Computed values

Task: estimate the r²SCAN result for Ca2 O3 Sr1 in P-3m1, trigonal (at 4 GPa) (remark: without LO-TO splitting).
Answer: highest-frequency Γ mode without LO–TO splitting 523 cm⁻¹

Q: What does GGA-PBEsol give for F1 Na2 O2 Rh1 in P-3m1, trigonal?
A: The long-wavelength index of refraction (isotropic average) is 2.220.

Task: estimate the WC result for Ba3 O4 Pt1 in I4/mmm, tetragonal.
Answer: computed minimum direct energy gap 1.679 eV

Q: What does LDA give for davemaoite (CaSiO3) in Pm-3m, cubic (biaxially strained by +4.5% in the (110) plane)?
A: The static k value is 40.
When unstrained CaSiO3 (wollastonite, P-1) is measured, the static permittivity is 6.6 (ceramic, at 1 MHz).

Task: estimate the GGA-PBEsol result for Mg1 P2 Si1 in Cm, monoclinic.
Answer: formation enthalpy -0.4 eV/atom

Task: estimate the r²SCAN result for Ge1 Sn9 in R3m, rhombohedral.
Answer: volume per atom 34 Å³/atom

Task: estimate the HSE result for Cr1 V1 Zr2 in R-3m, rhombohedral.
Answer: D(E) averaged from about 0.4 eV below to about 0.4 eV above EF 0.647 states/eV per atom, spin polarization near EF -29.06 % and largest on-site spin moment 3.601 μB

Task: estimate the GGA-PBEsol result for H6 Na1 Os1 Sc1 in F-43m, cubic.
Answer: static k value 16

Q: What does r²SCAN+rVV10 give for zircon-type LuVO4 in I41/amd, tetragonal (under biaxial strain of +2.4% in the (001) plane, other dimensions fixed)?
A: The computed band gap is 3.3 eV.
As measured, unstrained LuVO4 (I41/amd) has a band gap of 3.8 eV (single crystal).

Task: estimate the HSE06+D3 result for α-N in Pa-3, cubic (at 3 GPa).
Answer: volume per atom 16 Å³/atom

Q: What does optB88-vdW give for Ge1 Mg4 N8 Si3 in P1, triclinic (+2.4% [010] uniaxial strain, lateral dimensions fixed)?
A: The computed minimum direct energy gap is 4.011 eV.

Q: What does PET-OMAD-S (machine-learned potential) give for KTaO3 in Pm-3m (+2% uniaxial strain along [111], other dimensions held)?
A: The softest optical mode frequency at q = 0 (negative if unstable) is 47.40 cm⁻¹.

Task: estimate the HSE result for Ag1 Sn1 Ti1 Zn1 in P4mm, tetragonal.
Answer: formation enthalpy -0.1 eV/atom

Q: What does HSE give for TiNbRu3Ga in Amm2 (-1.5% uniaxial strain along [001])?
A: The volume per atom is 14 Å³/atom.

Task: estimate the HSE result for C1 Nb1 Si1 Zr1 in P-3m1, trigonal.
Answer: D(E) averaged from about 0.2 eV below to about 0.2 eV above EF 0.290 states/eV per atom

Q: What does optPBE-vdW give for Ir1 Sc2 Sn1 in P4/mmm, tetragonal (remark: doubtful)?
A: The mean carrier speed at the Fermi energy is 3.577 10⁵ m/s.